Calculated properties

When As replacing S at the I_2 fault, (0001) plane, in CdS (cadmium sulfide) (P6_3mc, no. 186) (charge state -1) is calculated with HSE06 on r2SCAN geometries (remark: not checked against measurements), the segregation energy (on the site nearest the fault plane, negative if bound, from the side of the polar fault on which the guest's energy is lower) is 0.019 eV and the segregation energy (on the lowest site near the fault, negative if bound, from the side of the polar fault on which the guest's energy is lower) is -0.007 eV. When adsorbed SiH3OC(CH3)(CHC(CH3)(O)) on CoSi2(110) with Co/Si termination is calculated with rev-vdW-DF2 (remark: a lower, chelated state may have been missed; some starts fell apart, so it may be short-lived), the longest Si-H bond length within the adsorbate is 1.49 Å. We ran PBEsol ΔSCF on r2SCAN geometries on C on O's site in alpha-quartz SiO2 (P3221) (charge -2, atom: Si with 3 O at 1.63 to 1.65 Å and 1 C at 1.78 Å, part of the defect) (remark: such values missed their lab check; the frozen core may make Si's shifts 10 to 20% too large) and found that its core-level Si 2p binding-energy shift (relative to the perfect crystal) is -2.93 eV. We ran PBEsol ΔSCF on r2SCAN+rVV10 geometries on an F atom (bonded to Zr; accepting an H bond from O; one of 3 alike) of intact adsorbed ZrF4 on α-Al2O3 (0001) (hydroxylated, bridging OH: 15.3 nm⁻²) (areal coverage of 0.73 per square nanometer) (remark: its lab check passed, but had no case like this) and found that its core-level F 1s binding energy (from the vacuum level of the adsorbate-free surface, calibrated to one measured line) is 688.36 eV. We ran DFT-PBEsol on Ti substituting for Al at the Σ5 (210)[001] symmetric tilt grain boundary in L12 Al3Sc (0.89 solute atoms per nm²) (remark: the functionals differ on the solute's moment) and found that its magnetic moment of the Ti solute is 0.39 μB. When SiCl3CH2CHCH2 on MnP-type RhSi(011), Si-terminated, in the b < a < c axis setting is calculated with rev-vdW-DF2, the zero-point energy change on adsorption is 0.02 eV, the net Bader charge on the adsorbate is -1.21 e, the work function change on adsorption (one adsorbate per 1.58 nm²) is 0.04 eV and the highest harmonic wavenumber of the adsorbate is 2967 cm-1. When the surface reaction CH2C(C)C(C)CH_ads → CH2CC_ads + CHCC_ads over Ru(10-11) is calculated with optB88-vdW//rev-vdW-DF2 (remark: the same calculation in rev-vdW-DF2 missed its lab check), the activation barrier from the adsorbed reactant is 0.84 eV. We ran DFT (r2SCAN) on the V_N–H complex in C1 N1 Ti2 (I4_1/amd, no. 141) (remark: not checked against measurements) and found that its log10 of the vacancies per host atom needed to trap half of the H (100 °C) is -31.5, its log10 of the vacancies per host atom needed to trap half of the H (400 °C) is -17.5 and its log10 of the vacancies per host atom needed to trap half of the H (800 °C) is -11.1. When a pair made of a F interstitial defect and a H interstitial defect in m-hafnium oxide (total magnetization (μB): 1 for q = -1, 0 for q = -2, metastable minimum for q = -2) is calculated with DD-r2SCAN (remark: one charge is never the lowest (negative U); the pair isn't bound at some charges), the transition level above valence band (-1/-2) is 6.36 eV and the transition level below conduction band (-1/-2) is 0.22 eV. We ran DFT-PBEsol on rutile-phase TiO2 with 1 substitutional Hf on the Ti sublattice per 8-formula-unit supercell (pseudomorphic (101) film on IrO2, P-1 phase, ideal rutile frame) (remark: not checked against measurements; for one orientation of the dopants) and found that its lattice constant a is 4.653 Å, its lattice constant b is 4.472 Å, its lattice constant c is 2.991 Å, its volume per formula unit is 31.12 Å³ and its largest deviation of a cell angle from 90° is 1.3 degrees. When the aqueous cleavage of the In-N bond of [In(OH)3-NH2]⁻ (a cluster model of InN in an alkali) by acid hydrolysis with H3O⁺ (3 further explicit waters, etchant at 1 mol/L, hydrolysis) is calculated with LC-ωPBE-D3(BJ)/SMD//B3LYP-D4 (remark: this method missed its lab check; the metal has fewer neighbors than in many solids, so may react far more easily than its film; the metal may hold too few waters; ωB97M-V's barriers on metals are below measured ones), the Gibbs energy barrier at 25 °C (largest rise from the reactants or any minimum reached first) is 44.5 kJ/mol and the log10 of the Eyring rate per bond in s⁻¹ (25 °C, 1 mol/L of etchant) is 5.0. We ran transition-state theory on rev-vdW-DF2//r2SCAN+rVV10 on the reaction Ru(tmm)(CO)3 → Ru(tmm)(CO)2* + CO (Ru(tmm)(CO)3 = tricarbonyl(trimethylenemethane)ruthenium) at a full inhibitor layer of bis(dimethylamino)dimethylsilane (bound by SiMe2(NMe2)2 + H* → SiC4H12N* + C2H7N; 2.3 per nm²) on hydroxylated m-ZrO2(-111) with 4.5 bridging OH/nm² (lateral cell area 1.33 nm², under 10 Pa of gas) (remark: not checked against measurements; from a constrained structure, not a true saddle; the reference layer relaxed to a lower form; with estimated vibrations) and found that its log10 of the rate constant of the reaction from the adsorbed state in s⁻¹ (250 °C) is -44.3. We ran DFT-PBEsol on In-doped layered hexagonal GaN (33.3% of cation sites, layers held flat) (ε_xx = ε_yy = -1% referred to the wurtzite phase's (0001) plane, one SQS realization, Ga32In16N48) (remark: the same calculation in HSE06 missed its lab check) and found that its calculated band gap (counting any defect levels) is 1.21 eV. When a rock-salt MgO supercell with 4 of its 16 Mg atoms replaced by Be (one quasi-random cell, (001) film at -1% biaxial strain, space group P1, pseudocubic axes a ≤ b, single domain at 0 K and fixed strain) is calculated with DFT (LDA) (remark: not checked against measurements; r2SCAN+rVV10 misses the rise in permittivity seen in real (Be,Mg)O films), the permittivity between fields of ±1 MV/cm (normal to the film) is 10.8, the polarization induced by 1 MV/cm (normal to the film) is 0.87 μC/cm² and the energy density stored at 1 MV/cm (normal to the film) is 0.43 J/cm³. We ran rev-vdW-DF2 on the Mg_Si defect 0.6 Å beneath the Co/Si-terminated (100) surface of CoSi and found that its height of Mg above the clean surface's top atoms is -0.29 Å, its displacement of Mg from the lattice site is 0.37 Å, its distance from Mg to the nearest Co is 2.41 Å, its distance from Mg to the nearest Si is 2.67 Å, its Bader charge of Mg is 1.45 e and its largest displacement of a host atom is 0.28 Å. We ran PBE0-D3(BJ)//ωB97X-D3(BJ) on the gas-phase dissociative ionization e⁻ + tBuNH2 → (CH3)2CNH2⁺ + CH3 + 2 e⁻ (parent molecule: tert-butylamine) and found that its thermochemical threshold energy at 0 K is 8.57 eV. We ran harmonic transition-state theory on optB88-vdW//rev-vdW-DF2 on the reaction MoHCp(CO)3* + H* → MoH(CO)3* + CpH* on Mo(110) (remark: the same calculation in rev-vdW-DF2 missed its lab check on barriers; only an estimate, as no saddle converged; further bonds break past the saddle) and found that its log10 of the forward rate constant in s⁻¹ (200 °C, per site at unit coverages) is -23.1, its log10 of the forward rate constant in s⁻¹ (300 °C, per site at unit coverages) is -16.6, its log10 of the forward rate constant in s⁻¹ (400 °C, per site at unit coverages) is -12.1 and its log10 of the backward rate constant in s⁻¹ (300 °C, per site at unit coverages) is -12.0. When a surface N atom (bonded to H and Si, and to Mo of the adsorbate; donating an H bond to N; level with the adsorbate-free surface's top heavy atom) beside the adsorbed product of the step N-H* + Mo(NtBu)2(NMe2)2 → N-Mo(NtBu)2(NMe2)* + HNMe2 on β-Si3N4 (0001) facet functionalized with NH2 at 6.0/nm² and NH at 6.0/nm² (areal coverage of 0.67 per square nanometer) is calculated with HSE06 ΔSCF on r2SCAN+rVV10 geometries (remark: its lab check passed, but had no case like this; the product may have lower forms), the core-level N 1s binding energy (from the vacuum level of the adsorbate-free surface, calibrated to one measured line) is 400.88 eV and the core-level N 1s binding-energy shift (relative to the substrate's own line) is 0.45 eV. We ran optB86b-vdW on a stack of α-In2Se3-type Ga2Se3 (fourfold side down), α-In2Se3-type Ga2Se3 (fourfold side up) and α-In2Se3-type Ga2Se3 (fourfold side down) (bottom to top) in AbBcA BcAaB AbBcA stacking (sites lettered from the bottom, anions in capitals) (remark: not checked against measurements) and found that its valence band maximum relative to the vacuum above is -6.113 eV and its conduction band minimum relative to the vacuum above is -5.454 eV. When an Au atom occupying a Ga lattice site in InGaZnO4 (IGZO) (P2/m, no. 10) (no cation disorder, net spin moment per supercell 0 μB in charge state 0 and 1 μB in charge state -1) is calculated with DFT (r2SCAN) (remark: from an extrapolated curve; such barriers missed their lab check, and real ones can be far lower), the Marcus capture barrier (electron capture at charge 0) is 0.20 eV and the Marcus capture barrier (hole capture at charge -1) is 0.09 eV. We ran PBEsol on r2SCAN+rVV10 geometries on a vacuum-separated Hf0.5Zr0.5O2 (110) slab containing 4 cation planes and constructed from the tetragonal structure (space group P42/nmc) (indexing cell: 3.6 × 3.6 × 5.2 Å, ordering: alternate Hf/Zr planes, surfaces: bare, symmetry: constrained) (remark: not checked against measurements; keeps its phase only while its symmetry is held) and found that its surface energy (mean of both faces) is 2.07 J/m², its energy relative to the bulk monoclinic (P21/c) phase is 952.2 meV per cation and its magnitude of the difference between its faces' vacuum levels is 0.00 eV. We ran r2SCAN+rVV10//rev-vdW-DF2 on Ni/Si-terminated NiSi(111) with adsorbed CNH2 (remark: the same calculation in rev-vdW-DF2 missed its lab check) and found that its formation energy (against CH4(g), NH3(g) and H2(g)) is 1.34 eV. We ran rev-vdW-DF2 on the reaction CH3CH(CH3)NC(CH3)NC(CH)CH3* → CH3CH(CH3)NCCH3* + CH3C(CH)N* on Al/Ni-terminated NiAl(110) and found that its N-C distance in the transition state (breaking bond) is 1.90 Å, its magnitude of the transition state's imaginary frequency (rigid slab) is 416 cm-1, its net Bader charge on the adsorbate in the transition state is -2.22 e and its zero-point correction to the forward barrier is -0.10 eV. We ran B2GP-PLYP-D3(BJ)//ωB97X-D3(BJ) on gaseous Ti(OtBu)⁺ (triplet, rearranged, cation of: (tert-butoxo)titanium) (remark: the singlet is spin-contaminated, so the true gap is probably about twice this) and found that its electronic energy of the singlet relative to the triplet is 0.45 eV. When an O atom (bonded to 3 In and 1 Zn at 1.94 to 2.29 Å) in amorphous InGaZnO_x (In/Ga/Zn molar ratio 5/1/6) (quenched sample no. 1, free of defects) is calculated with HSE06 on r2SCAN geometries (remark: such values missed their lab check; a learned potential made the glass), the quadrupole coupling C_Q of ¹⁷O is 2.05 MHz. We ran DFT (r2SCAN) on an SnS-type monolayer of SnS (at -2% biaxial strain, in a form with no polar shift, on the polar form's lattice) (remark: not checked against measurements) and found that its energy relative to the polar form is 163.59 meV per 4-atom cell. When one Ne atom in Si4O5N2 in the amorphous state (bottleneck geometry for a single cell: centre to nearest atom of the empty glass 2.2 Å, ring composition 7 Si, 3 N and 4 O, shortest guest–glass separation Ne···O 2.40 Å) is calculated with r2SCAN+rVV10 (remark: a learned potential made the glass), the length of the hop over the barrier is 6.1 Å, the largest net move of an atom of the glass in the hop over the barrier is 0.1 Å, the barrier of that single hop from its shallower side (at coarser settings) is 0.31 eV and the barrier of that single hop from its deeper side (at coarser settings) is 0.42 eV. We ran optB88-vdW//PBE0-D3(BJ) on the gas-phase reaction Zn(C2H5)(dmap) → Zn(C2H5) + dmap (dmap: 1-dimethylamino-2-propoxide) (remark: not checked against measurements) and found that its reaction enthalpy at 298 K is 341.1 kJ/mol. When an O atom (bonded to 2 Ga and 1 Zn; 2.98 Å from the defect) at an O vacancy holding one H (charge +1; as H on metal; the missing O was bonded to 3 Ga; nearest metals Ga at 1.7 Å, Ga at 2.0 Å, Ga at 2.7 Å, Zn at 3.2 Å and Zn at 3.2 Å) in amorphous Ga-Zn-O with Ga:Zn = 1:1 is calculated with DFT (r2SCAN) (remark: such values missed their lab check; a learned potential made the glass), the quadrupole coupling C_Q of ¹⁷O is 4.83 MHz and the field-gradient asymmetry η is 0.46. We ran hybrid DFT (HSE06) on a C-vacancy complex in Si (silicon) (total magnetic moment 0 μB for q = 0 and 1 μB for q = -1) (remark: the spin is unsure; may be a broken-symmetry spin state; such barriers missed their lab check, and real ones can be far lower) and found that its Marcus capture barrier (hole capture at charge -1) is 0.53 eV. We ran scalar-relativistic r2SCAN on the iodine–thallium neutral-atom pair in isolation (for the lowest-energy unrestricted determinant found) and found that its net number of unpaired spins (0.4 Å apart) is 4, its net number of unpaired spins (0.45 Å apart) is 4, its net number of unpaired spins (0.5 Å apart) is 2, its net number of unpaired spins (0.6 Å apart) is 4, its net number of unpaired spins (0.7 Å apart) is 2 and its net number of unpaired spins (0.8 Å apart) is 4. When the reaction CH3C(CH)N* → CH3C(C)N* + H* on Al-terminated Al3Ta(110) is calculated with r2SCAN+rVV10//rev-vdW-DF2 (remark: not checked against measurements), the reaction energy (each species adsorbed separately) is 0.50 eV.